We ran GGA-PBEsol on cubic Cs2NaMoF6 in Fm-3m, #225 and found that its total magnetic moment per atom is 0.00 μB/atom.
When CsLi2Au3S3 in Pmma is calculated with r²SCAN+rVV10, the total magnetic moment per atom is 0.00 μB/atom.
When hexagonal perovskite rubidium nickel chloride is calculated with r²SCAN+rVV10, the total magnetic moment per atom is 0.00 μB/atom.
We ran r²SCAN on orthorhombic Cs2RbHgF5 in Pmc21, #26 and found that its total magnetic moment per atom is 0.00 μB/atom.